Task: estimate the the mean of r2SCAN and BEEF-vdW result for O/Co(0001) (3 L O₂ at 350 K) (remark: a bulk oxide is more stable).
Answer: adsorption energy E_ads of the final O adatoms -2.20 eV and mean ΔE_ads per adsorbed O atom -2.55 eV

Task: estimate the BEEF-vdW (VASP, hop ceiling: 10) result for O adsorbed on monolayer Ru on Pt(111) after exposure to 24 L of O₂ at 350 K.
Answer: adsorption energy E_ads of the final O adatoms -2.13 eV and mean ΔE_ads per adsorbed O atom -2.53 eV

Q: What does PET-MAD (a learned potential) give for oxygen on W(110), after 300 L of O2 at 600 K?
A: The adsorption energy E_ads of the final O adatoms is -4.42 eV and the mean ΔE_ads per adsorbed O atom is -4.77 eV.

Task: estimate the the mean of r2SCAN and BEEF-vdW result for O/Mo(110) (1 L O₂ at 450 K).
Answer: adsorption energy E_ads of the final O adatoms -4.27 eV and mean ΔE_ads per adsorbed O atom -4.19 eV

Task: estimate the BEEF-vdW (VASP) result for oxygen on a monolayer of Mo on W(110), after 30 L of O2 at 400 K.
Answer: adsorption energy E_ads of the final O adatoms -3.11 eV and mean ΔE_ads per adsorbed O atom -3.67 eV

Q: What does BEEF-vdW (VASP) give for O/Pt(111) (30 L O₂ at 700 K)?
A: The adsorption energy E_ads of the final O adatoms is -0.955 eV and the mean ΔE_ads per adsorbed O atom is -0.951 eV.

Q: What does r2SCAN (VASP, hop ceiling: 10) give for O/Rh(111) (30 L O₂ at 300 K)?
A: The adsorption energy E_ads of the final O adatoms is -1.96 eV and the mean ΔE_ads per adsorbed O atom is -2.03 eV.

Task: estimate the the mean of r2SCAN and BEEF-vdW result for O adsorbed on monolayer Pd on Ru(0001) after exposure to 30 L of O₂ at 400 K.
Answer: adsorption energy E_ads of the final O adatoms -0.765 eV and mean ΔE_ads per adsorbed O atom -0.759 eV

Q: What does the mean of r2SCAN and BEEF-vdW give for O/Ru(0001) (4 L O₂ at 400 K)?
A: The adsorption energy E_ads of the final O adatoms is -2.26 eV and the mean ΔE_ads per adsorbed O atom is -2.75 eV.

Q: What does PET-MAD (a learned potential) give for O/Re(0001) (3 L O₂ at 350 K)?
A: The adsorption energy E_ads of the final O adatoms is -4.19 eV and the mean ΔE_ads per adsorbed O atom is -4.67 eV.

Q: What does PET-MAD (a learned potential) give for O adsorbed on monolayer Pd on Au(111) after exposure to 1 L of O₂ at 400 K?
A: The adsorption energy E_ads of the final O adatoms is -1.97 eV and the mean ΔE_ads per adsorbed O atom is -2.36 eV.

Task: estimate the the mean of r2SCAN and BEEF-vdW result for O/V(110) (1000 L O₂ at 250 K) (remark: a bulk oxide is more stable).
Answer: adsorption energy E_ads of the final O adatoms -2.47 eV and mean ΔE_ads per adsorbed O atom -4.30 eV

Q: What does the mean of r2SCAN and BEEF-vdW give for O/Pd(111) (30 L O₂ at 400 K)?
A: The adsorption energy E_ads of the final O adatoms is -1.41 eV and the mean ΔE_ads per adsorbed O atom is -1.42 eV.

Q: What does PET-MAD (a learned potential) give for O/Zr(0001) (3 L O₂ at 600 K)?
A: The adsorption energy E_ads of the final O adatoms is -6.76 eV and the mean ΔE_ads per adsorbed O atom is -6.97 eV.

Q: What does PET-MAD (a learned potential) give for O adsorbed on monolayer Pt on Ir(111) after exposure to 2 L of O₂ at 450 K?
A: The adsorption energy E_ads of the final O adatoms is -1.02 eV and the mean ΔE_ads per adsorbed O atom is -1.47 eV.

Q: What does BEEF-vdW (VASP) give for O/Ir(111) (100 L O₂ at 300 K)?
A: The adsorption energy E_ads of the final O adatoms is -0.624 eV and the mean ΔE_ads per adsorbed O atom is -1.26 eV.

Task: estimate the the mean of r2SCAN and BEEF-vdW result for O/Os(0001) (100 L O₂ at 300 K).
Answer: adsorption energy E_ads of the final O adatoms -1.77 eV and mean ΔE_ads per adsorbed O atom -2.19 eV